## monoclinic ordered Hf0.8Ti0.2Se2 [C2/m, monoclinic]
r²SCAN results
remark: doubtful: it includes the strain energy of another functional's geometry
formation energy per atom: -1.49 eV atom⁻¹

## CrTiBr3Cl3, isolated sheet
GGA-PBE results
remark: doubtful: it includes the strain energy of another functional's geometry
formation energy per atom: -1.26 eV atom⁻¹